- near-interface In_Hf in an a-HfO2/a-InGaZn4O7 stack, d = 6.0 Å from interface 2 into a-HfO2, local coordination 6 × O: TASK (remark: one site in one model; a metastable level in HSE06; involves a charge at which the stack's own anions bond to each other; the same calculation in HSE06 missed its lab check) transition level above valence band of amorphous InGaZn4O7 (+1/0) 0.85 eV
- O interstitial near the amorphous Al2O3/amorphous InGaZn4O7 interface, distance to interface 1 = 4.4 Å, in a-Al2O3, CN(Al) = 3 at q = +2, CN(Al) = 4 at q = -2: TASK (remark: one site in one model; one charge is only metastable; the glass itself may hold the carrier; the defect moves or rebonds away from this site; its depth differs with its charge; the same calculation in HSE06 missed its lab check) transition level above valence band of amorphous InGaZn4O7 (+1/0) -0.15 eV